Calculated properties

Mn3Cu2IrSi6 in C2/m
functional: AM05
remark: doubtful: it includes the strain energy of another functional's geometry
enthalpy of formation: -0.30 eV/atom